First-principles data

compound; case; theory; remark; result
gaseous MoCl4(OMe); name: tetrachloro(methoxo)molybdenum; G0W0@ωB97X-D3(BJ)//ωB97X-D3(BJ); not checked against measurements; "vertical ionization energy from occupied level 19 (counted from the HOMO, degenerate levels as one) 25.0 eV; vertical ionization energy from occupied level 20 (counted from the HOMO, degenerate levels as one) 32.4 eV"
gaseous CrO2(OH)(OtBu); name: (tert-butoxo)(hydroxo)dioxochromium; G0W0@ωB97X-D3(BJ)//ωB97X-D3(BJ); not checked against measurements; "vertical ionization energy from occupied level 19 (counted from the HOMO, degenerate levels as one) 18.9 eV; vertical ionization energy from occupied level 20 (counted from the HOMO, degenerate levels as one) 22.9 eV; vertical ionization energy from occupied level 21 (counted from the HOMO, degenerate levels as one) 25.3 eV; vertical ionization energy from occupied level 22 (counted from the HOMO, degenerate levels as one) 28.7 eV; vertical ionization energy from occupied level 23 (counted from the HOMO, degenerate levels as one) 30.8 eV"
gaseous OMCTS; name: octamethylcyclotetrasiloxane; G0W0@ωB97X-D3(BJ)//ωB97X-D3(BJ); not checked against measurements; "vertical ionization energy from occupied level 19 (counted from the HOMO, degenerate levels as one) 22.1 eV; vertical ionization energy from occupied level 20 (counted from the HOMO, degenerate levels as one) 22.7 eV; vertical ionization energy from occupied level 21 (counted from the HOMO, degenerate levels as one) 29.5 eV; vertical ionization energy from occupied level 22 (counted from the HOMO, degenerate levels as one) 30.2 eV; vertical ionization energy from occupied level 23 (counted from the HOMO, degenerate levels as one) 30.9 eV"
gaseous RhCp2; name: bis(cyclopentadienyl)rhodium; G0W0@ωB97X-D3(BJ)//ωB97X-D3(BJ); not checked against measurements; vertical ionization energy from occupied level 19 (counted from the HOMO, degenerate levels as one) 26.8 eV
gaseous Ir(CO)(PMe3); name: carbonyl(trimethylphosphine)iridium; G0W0@ωB97X-D3(BJ)//ωB97X-D3(BJ); not checked against measurements; vertical ionization energy from occupied level 19 (counted from the HOMO, degenerate levels as one) 33.7 eV
gaseous SnMe2(NMe2); name: (dimethylamido)dimethyltin; G0W0@ωB97X-D3(BJ)//ωB97X-D3(BJ); not checked against measurements; "vertical ionization energy from occupied level 19 (counted from the HOMO, degenerate levels as one) 22.7 eV; vertical ionization energy from occupied level 20 (counted from the HOMO, degenerate levels as one) 27.1 eV"
gaseous Rh(EtCp)2; name: bis(ethylcyclopentadienyl)rhodium; G0W0@ωB97X-D3(BJ)//ωB97X-D3(BJ); not checked against measurements; "vertical ionization energy from occupied level 19 (counted from the HOMO, degenerate levels as one) 14.4 eV; vertical ionization energy from occupied level 20 (counted from the HOMO, degenerate levels as one) 15.1 eV; vertical ionization energy from occupied level 21 (counted from the HOMO, degenerate levels as one) 15.6 eV; vertical ionization energy from occupied level 22 (counted from the HOMO, degenerate levels as one) 16.6 eV; vertical ionization energy from occupied level 23 (counted from the HOMO, degenerate levels as one) 17.4 eV; vertical ionization energy from occupied level 24 (counted from the HOMO, degenerate levels as one) 17.8 eV"
gaseous Cr(acac)2; name: bis(acetylacetonato)chromium; G0W0@ωB97X-D3(BJ)//ωB97X-D3(BJ); not checked against measurements; "vertical ionization energy from occupied level 19 (counted from the HOMO, degenerate levels as one) 14.3 eV; vertical ionization energy from occupied level 20 (counted from the HOMO, degenerate levels as one) 14.6 eV; vertical ionization energy from occupied level 21 (counted from the HOMO, degenerate levels as one) 14.9 eV; vertical ionization energy from occupied level 22 (counted from the HOMO, degenerate levels as one) 15.1 eV; vertical ionization energy from occupied level 23 (counted from the HOMO, degenerate levels as one) 16.0 eV; vertical ionization energy from occupied level 24 (counted from the HOMO, degenerate levels as one) 16.3 eV"
gaseous Si(OMe)3(acac); name: (acetylacetonato)trimethoxysilane; G0W0@ωB97X-D3(BJ)//ωB97X-D3(BJ); -; "vertical ionization energy from occupied level 19 (counted from the HOMO, degenerate levels as one) 17.6 eV; vertical ionization energy from occupied level 20 (counted from the HOMO, degenerate levels as one) 19.5 eV; vertical ionization energy from occupied level 21 (counted from the HOMO, degenerate levels as one) 20.0 eV"
gaseous WCl5(SMe2); name: pentachloro(dimethyl sulfide)tungsten; G0W0@ωB97X-D3(BJ)//ωB97X-D3(BJ); not checked against measurements; "vertical ionization energy from occupied level 19 (counted from the HOMO, degenerate levels as one) 23.9 eV; vertical ionization energy from occupied level 20 (counted from the HOMO, degenerate levels as one) 24.3 eV; vertical ionization energy from occupied level 21 (counted from the HOMO, degenerate levels as one) 24.6 eV; vertical ionization energy from occupied level 22 (counted from the HOMO, degenerate levels as one) 25.3 eV; vertical ionization energy from occupied level 23 (counted from the HOMO, degenerate levels as one) 26.4 eV"
gaseous 4-CF3C6H4NH2; name: 4-(trifluoromethyl)aniline; G0W0@ωB97X-D3(BJ)//ωB97X-D3(BJ); not checked against measurements; "vertical ionization energy from occupied level 19 (counted from the HOMO, degenerate levels as one) 20.5 eV; vertical ionization energy from occupied level 20 (counted from the HOMO, degenerate levels as one) 20.6 eV; vertical ionization energy from occupied level 21 (counted from the HOMO, degenerate levels as one) 22.6 eV; vertical ionization energy from occupied level 22 (counted from the HOMO, degenerate levels as one) 24.0 eV; vertical ionization energy from occupied level 23 (counted from the HOMO, degenerate levels as one) 24.4 eV; vertical ionization energy from occupied level 24 (counted from the HOMO, degenerate levels as one) 26.7 eV"
gaseous RuH(PF3)4; name: hydridotetrakis(trifluorophosphine)ruthenium; G0W0@ωB97X-D3(BJ)//ωB97X-D3(BJ); not checked against measurements; "vertical ionization energy from occupied level 19 (counted from the HOMO, degenerate levels as one) 19.7 eV; vertical ionization energy from occupied level 20 (counted from the HOMO, degenerate levels as one) 22.8 eV; vertical ionization energy from occupied level 21 (counted from the HOMO, degenerate levels as one) 38.6 eV; vertical ionization energy from occupied level 22 (counted from the HOMO, degenerate levels as one) 40.1 eV"